HfZr3O8 [Pmm2], neutral O vacancy (site 1 of 6), 24-atom cell, from the pure elements by MACE-MPA-0 (machine-learned potential) -> formation energy 5.7 eV
monoclinic GeSi2 [Cm, #8], neutral missing Si atom (site 3 of 8), supercell of 24 atoms, under silicon-rich conditions by RPBE (remark: doubtful: it includes the strain energy of another functional's geometry) -> formation energy 1.9 eV
monoclinic Zr3Ge3N8 [C2, #5], neutral Cu at an interstitial site, 28-atom supercell, elemental reference states by DFT (PBEsol) (remark: doubtful: it includes the strain energy of another functional's geometry) -> formation energy 2.0 eV
monoclinic Sn4S5Se3 [Cm, #8], neutral missing S atom (site 2 of 3), 24-atom supercell, elemental reference states by DFT-LDA (remark: doubtful: it includes the strain energy of another functional's geometry) -> formation energy 1.8 eV
orthorhombic SnGe2SiO8 [Cmm2, #35], neutral missing O atom (next to 1 Ge, 1 O, 1 Si and 1 Sn), 24-atom supercell, elemental reference states by DFT-LDA (remark: doubtful: it includes the strain energy of another functional's geometry) -> formation energy 4.1 eV
beta-silicon nitride, neutral H at an interstitial site, supercell of 42 atoms, under silicon-rich conditions by DFT-LDA (remark: doubtful: it includes the strain energy of another functional's geometry) -> formation energy 3.4 eV
Pb4SSe2Te [Pmm2], neutral Se vacancy (site 2 of 2), 32-atom cell, from the pure elements by PET-OMat-S (machine-learned potential) -> formation energy 2.1 eV
cubic Nb6BiSb [Pm-3, #200], neutral missing Nb atom, 32-atom supercell, elemental reference states by DFT (PBEsol) -> formation energy 2.4 eV
Si5P6O25 [R-3], neutral Si vacancy (site 3 of 3), 36-atom cell, from the pure elements by PW91 (remark: doubtful: it includes the strain energy of another functional's geometry) -> formation energy 14.8 eV
orthorhombic Mg2Cd2SeTe3 [Pmmm, #47], neutral missing Se atom, 32-atom supercell, elemental reference states by MACE-MPA-0 (machine-learned potential) -> formation energy 1.8 eV
orthorhombic SnSi3O8 [Cmmm, #65], neutral missing Si atom (site 2 of 2), 24-atom supercell, elemental reference states by DFT (PBE) (remark: doubtful: it includes the strain energy of another functional's geometry) -> formation energy 12.9 eV
monoclinic Ga3B4As7 [Cm, #8], neutral missing Ga atom (site 1 of 3), 42-atom supercell, elemental reference states by SevenNet-l3i5 (machine-learned potential) -> formation energy 0.7 eV
tetragonal SnPbSeTe [P4/nmm, #129], neutral Pb-on-Te antisite defect, 32-atom supercell, elemental reference states by rev-vdW-DF2 (remark: doubtful) -> formation energy 1.5 eV
trigonal Zr2CN [P-3m1, #164], neutral missing C atom (site 1 of 2), 36-atom supercell, elemental reference states by SCAN (remark: doubtful: it includes the strain energy of another functional's geometry) -> formation energy 1.7 eV
tetragonal IrCuAl4 [I422, #97], neutral missing Cu atom, 24-atom supercell, elemental reference states by MACE-MPA-0 (machine-learned potential) -> formation energy 0.9 eV
A15 Mo3Al [Pm-3n, #223], neutral C at an interstitial site, supercell of 32 atoms, under molybdenum-rich conditions by vdW-DF-C09 (remark: doubtful: it includes the strain energy of another functional's geometry) -> formation energy 2.7 eV
trigonal WSiC2 [P3m1, #156], neutral missing C atom (next to 4 W), 32-atom supercell, elemental reference states by r2SCAN meta-GGA -> formation energy 0.0 eV
triclinic Zr3CN2 [P-1, #2], neutral missing Zr atom (next to 2 C and 4 N), 24-atom supercell, elemental reference states by r2SCAN meta-GGA (remark: doubtful: it includes the strain energy of another functional's geometry) -> formation energy 4.8 eV
cubic hafnium(IV) nitride [I-43d, #220], neutral Li at an interstitial site, supercell of 28 atoms, under nitrogen-rich conditions by SevenNet-0+D3(BJ) (machine-learned potential) -> formation energy 2.6 eV
rhombohedral AlGaMgO4 [R3m, #160], neutral Al-on-Ga antisite defect, 28-atom supercell, elemental reference states by PBEsol+D3(BJ) (remark: doubtful: it includes the strain energy of another functional's geometry) -> formation energy -3.2 eV
Sn2GeSiO8 [I-4], neutral O vacancy (next to 1 Ge), 24-atom cell, from the pure elements by MACE-MPA-0+D3(BJ) (machine-learned potential) -> formation energy 3.8 eV
rhombohedral ZnCdTe2 [R3m, #160], neutral missing Te atom (next to 1 Cd and 3 Zn), 28-atom supercell, elemental reference states by WC (remark: doubtful: it includes the strain energy of another functional's geometry) -> formation energy 2.9 eV
Li3CrO4 [Pmn21], neutral Li vacancy (site 2 of 2), 32-atom cell, from the pure elements by DFT (PBEsol) -> formation energy 2.6 eV
trigonal lanthanum yttrium oxide [P3m1, #156], neutral missing O atom (4-fold site), 30-atom supercell, elemental reference states by DFT-LDA -> formation energy 7.2 eV